Simulation summary

- CaMgNi4 (F-43m), neutral Ni-on-Mg antisite, 24-atom cell, from the pure elements: PET-OMat-S (machine-learned potential) defect formation energy 1.50 eV
- Sc4InB2N7 (Cm): PBE energy of formation -0.96 eV per atom
- AlB3N4 (P-4m2), Hg at the B position (site 2 of 2), 16.7% Hg: r2SCAN lattice constant a 2.814 Å, lattice constant c 8.167 Å, mean distance from the doped site to its 4 nearest neighbours 2.056 Å, change in volume per atom 16.72 %
- Sc5InN6 (C2/m), (100) surface, 9.6 Å film: HSE03 ionization potential 3.79 eV
- Mo2S3Se (Cm): GLLB-SC hole mass (harmonic mean over directions) 0.830 m_e
- NaNb2O5 (Cmmm): PBEsol density of states within about 0.4 eV of the Fermi level 0.191 states/eV per atom
- GdY5 (Amm2): PBEsol density of states within about 0.4 eV of the Fermi level 1.736 states/eV per atom, spin polarisation near the Fermi level -7.26 %, largest spin moment on one atom 7.251 μB
- yttrium trichloride (C2/m), 2D sheet, 2 layers: HSE06@PBE computed smallest direct gap 6.435 eV